Nb2Pd9Ga [P4/mmm, no. 123]; DFT (r2SCAN); N_4d(EF) of Nb in states/(eV·Nb atom): 2.41; N_4d(EF) of Pd in states/(eV·Pd atom): 0.30; N_4s(EF) of Ga in states/(eV·Ga atom): 0.026; N_4p(EF) of Ga in states/(eV·Ga atom): 0.76
ZrNi6Ge6 [P6/mmm]; DFT (r2SCAN); N_4d(EF) of Zr in states/(eV·Zr atom): 2.12; N_3d(EF) of Ni in states/(eV·Ni atom): 0.77; N_4s(EF) of Ge in states/(eV·Ge atom): 0.030; N_4p(EF) of Ge in states/(eV·Ge atom): 0.31
Sc3Pd2Au2 [C2/m, no. 12]; DFT (r2SCAN); N_3d(EF) of Sc in states/(eV·Sc atom): 0.94; N_4d(EF) of Pd in states/(eV·Pd atom): 0.15; N_5d(EF) of Au in states/(eV·Au atom): 0.096
La2Ir4Ga3Sn [P-4m2]; DFT (r2SCAN); N_5d(EF) of La in states/(eV·La atom): 0.57; N_4f(EF) of La in states/(eV·La atom): 0.093; N_5d(EF) of Ir in states/(eV·Ir atom): 0.40; N_4s(EF) of Ga in states/(eV·Ga atom): 0.056; N_4p(EF) of Ga in states/(eV·Ga atom): 0.32; N_5s(EF) of Sn in states/(eV·Sn atom): 0.046
Ca3Cu4Sn4 [Immm, no. 71]; DFT (r2SCAN); N_3d(EF) of Ca in states/(eV·Ca atom): 0.39; N_3d(EF) of Cu in states/(eV·Cu atom): 0.15; N_5s(EF) of Sn in states/(eV·Sn atom): 0.023; N_5p(EF) of Sn in states/(eV·Sn atom): 0.69
FeRhGe [P4/nmm, no. 129]; DFT (r2SCAN); N_3d(EF) of Fe in states/(eV·Fe atom): 0.40; N_4d(EF) of Rh in states/(eV·Rh atom): 0.25; N_4s(EF) of Ge in states/(eV·Ge atom): 0.020; N_4p(EF) of Ge in states/(eV·Ge atom): 0.11
Ba2Pd6SiB [R-3m, no. 166]; DFT (r2SCAN); N_5d(EF) of Ba in states/(eV·Ba atom): 0.42; N_4d(EF) of Pd in states/(eV·Pd atom): 0.32; N_3p(EF) of Si in states/(eV·Si atom): 0.85; N_2p(EF) of B in states/(eV·B atom): 0.74
K3CaCr2Cl9 [P-3m1, no. 164]; r2SCAN+U+rVV10; N_3d(EF) of Ca in states/(eV·Ca atom): 0.011; N_3d(EF) of Cr in states/(eV·Cr atom): 0.30; N_3p(EF) of Cl in states/(eV·Cl atom): 0.017
Ni2AsSe3 [P-3m1, no. 164]; r2SCAN+rVV10; N_3d(EF) of Ni in states/(eV·Ni atom): 0.43; N_4s(EF) of As in states/(eV·As atom): 0.031; N_4p(EF) of As in states/(eV·As atom): 0.74; N_4p(EF) of Se in states/(eV·Se atom): 0.38
Ba2Pd3Ag [R-3m]; DFT (r2SCAN); N_5d(EF) of Ba in states/(eV·Ba atom): 0.64; N_4d(EF) of Pd in states/(eV·Pd atom): 0.20; N_4d(EF) of Ag in states/(eV·Ag atom): 0.059
Ba3Mn2O6 [I4/mmm]; r2SCAN+U; N_5d(EF) of Ba in states/(eV·Ba atom): 0.012; N_3d(EF) of Mn in states/(eV·Mn atom): 0.29; N_2p(EF) of O in states/(eV·O atom): 0.16
GaHf3N2 [P6_3/mmc, no. 194]; DFT (r2SCAN); N_4s(EF) of Ga in states/(eV·Ga atom): 0.011; N_4p(EF) of Ga in states/(eV·Ga atom): 0.092; N_5d(EF) of Hf in states/(eV·Hf atom): 0.60; N_2p(EF) of N in states/(eV·N atom): 0.080
Sc5Ga2Sb2 [Cmce, no. 64]; DFT (r2SCAN); N_3d(EF) of Sc in states/(eV·Sc atom): 0.63; N_4s(EF) of Ga in states/(eV·Ga atom): 0.006; N_4p(EF) of Ga in states/(eV·Ga atom): 0.076; N_5s(EF) of Sb in states/(eV·Sb atom): 0.003; N_5p(EF) of Sb in states/(eV·Sb atom): 0.023
HfNbSn4 [I4/mcm, no. 140]; DFT (r2SCAN); N_5d(EF) of Hf in states/(eV·Hf atom): 0.68; N_4d(EF) of Nb in states/(eV·Nb atom): 1.16; N_5s(EF) of Sn in states/(eV·Sn atom): 0.041; N_5p(EF) of Sn in states/(eV·Sn atom): 0.34
YScZn2 [P4/mmm]; DFT (r2SCAN); N_4d(EF) of Y in states/(eV·Y atom): 1.24; N_3d(EF) of Sc in states/(eV·Sc atom): 1.58; N_3d(EF) of Zn in states/(eV·Zn atom): 0.022
Ba2ScPt4Ga3 [P-4m2, no. 115]; DFT (r2SCAN); N_5d(EF) of Ba in states/(eV·Ba atom): 0.56; N_3d(EF) of Sc in states/(eV·Sc atom): 0.77; N_5d(EF) of Pt in states/(eV·Pt atom): 0.30; N_4s(EF) of Ga in states/(eV·Ga atom): 0.069; N_4p(EF) of Ga in states/(eV·Ga atom): 0.56
FeRh15Ir4 [P4/mmm, no. 123]; DFT (r2SCAN); N_3d(EF) of Fe in states/(eV·Fe atom): 0.52; N_4d(EF) of Rh in states/(eV·Rh atom): 0.99; N_5d(EF) of Ir in states/(eV·Ir atom): 1.12
Sc3Mg12Zr [P4/mmm]; DFT (r2SCAN); N_3d(EF) of Sc in states/(eV·Sc atom): 1.67; N_4d(EF) of Zr in states/(eV·Zr atom): 1.42
CeMg2P2 [P-3m1, no. 164]; DFT (r2SCAN); N_5d(EF) of Ce in states/(eV·Ce atom): 0.94; N_4f(EF) of Ce in states/(eV·Ce atom): 0.68; N_3p(EF) of P in states/(eV·P atom): 0.076
Ca3LaSi8 [P-4m2, no. 115]; DFT (r2SCAN); N_3d(EF) of Ca in states/(eV·Ca atom): 0.17; N_5d(EF) of La in states/(eV·La atom): 0.27; N_4f(EF) of La in states/(eV·La atom): 0.14; N_3p(EF) of Si in states/(eV·Si atom): 0.21
V3WFe2 [Cmmm]; DFT (r2SCAN); N_3d(EF) of V in states/(eV·V atom): 0.88; N_5d(EF) of W in states/(eV·W atom): 0.25; N_3d(EF) of Fe in states/(eV·Fe atom): 0.43
Mg14AgSn [P4/mmm]; DFT (r2SCAN); N_4d(EF) of Ag in states/(eV·Ag atom): 0.032; N_5s(EF) of Sn in states/(eV·Sn atom): 0.030; N_5p(EF) of Sn in states/(eV·Sn atom): 0.51
Cu5Si2S7 [C2, no. 5]; DFT (r2SCAN); N_3d(EF) of Cu in states/(eV·Cu atom): 0.71; N_3p(EF) of Si in states/(eV·Si atom): 0.049; N_3p(EF) of S in states/(eV·S atom): 0.49
Au5Zn2 [C2/c, no. 15]; DFT (r2SCAN); N_5d(EF) of Au in states/(eV·Au atom): 0.061; N_3d(EF) of Zn in states/(eV·Zn atom): 0.005
Ta3B4 [Immm, no. 71]; DFT (r2SCAN); N_5d(EF) of Ta in states/(eV·Ta atom): 0.46; N_2p(EF) of B in states/(eV·B atom): 0.070
RuIrGa2 [Fm-3m, no. 225]; DFT (r2SCAN); N_4d(EF) of Ru in states/(eV·Ru atom): 0.45; N_5d(EF) of Ir in states/(eV·Ir atom): 0.22; N_4s(EF) of Ga in states/(eV·Ga atom): 0.025; N_4p(EF) of Ga in states/(eV·Ga atom): 0.094
CoNi2InB [P4/mmm]; DFT (r2SCAN); N_3d(EF) of Co in states/(eV·Co atom): 0.53; N_3d(EF) of Ni in states/(eV·Ni atom): 0.49; N_5s(EF) of In in states/(eV·In atom): 0.015; N_5p(EF) of In in states/(eV·In atom): 0.19; N_2p(EF) of B in states/(eV·B atom): 0.24
Y8RhGe3Te4 [R-3m, no. 166]; r2SCAN+rVV10; N_4d(EF) of Y in states/(eV·Y atom): 0.66; N_4d(EF) of Rh in states/(eV·Rh atom): 0.21; N_4s(EF) of Ge in states/(eV·Ge atom): 0.006; N_4p(EF) of Ge in states/(eV·Ge atom): 0.12; N_5s(EF) of Te in states/(eV·Te atom): 0.009; N_5p(EF) of Te in states/(eV·Te atom): 0.047
CaLa2Co9 [R-3m, no. 166]; DFT (r2SCAN); N_3d(EF) of Ca in states/(eV·Ca atom): 0.22; N_5d(EF) of La in states/(eV·La atom): 0.41; N_4f(EF) of La in states/(eV·La atom): 0.070; N_3d(EF) of Co in states/(eV·Co atom): 0.67
Ni5RhTe12 [C2/m, no. 12]; r2SCAN+rVV10; N_3d(EF) of Ni in states/(eV·Ni atom): 0.43; N_4d(EF) of Rh in states/(eV·Rh atom): 0.26; N_5s(EF) of Te in states/(eV·Te atom): 0.016; N_5p(EF) of Te in states/(eV·Te atom): 0.44
LaAg2Si2 [P4/nmm]; DFT (r2SCAN); N_5d(EF) of La in states/(eV·La atom): 0.45; N_4f(EF) of La in states/(eV·La atom): 0.085; N_4d(EF) of Ag in states/(eV·Ag atom): 0.087; N_3p(EF) of Si in states/(eV·Si atom): 0.36
CaAuGaAl [Cmc2_1, no. 36]; DFT (r2SCAN); N_3d(EF) of Ca in states/(eV·Ca atom): 0.29; N_5d(EF) of Au in states/(eV·Au atom): 0.052; N_4s(EF) of Ga in states/(eV·Ga atom): 0.027; N_4p(EF) of Ga in states/(eV·Ga atom): 0.27; N_3p(EF) of Al in states/(eV·Al atom): 0.27